According to PBE, Si on the P site in orthorhombic Ta2AsP in Imm2 (under -1% of biaxial strain in the (001) plane ({001} on the underlying tetragonal axes), 11.1% Si) has a unit-cell edge length a of 3.346 Å, a b of 3.386 Å, a lattice constant c of 11.72 Å, an average bond length at the dopant site (6 nearest neighbors) of 2.571 Å and a ΔV/V (per-atom volumes) of 0.102 %.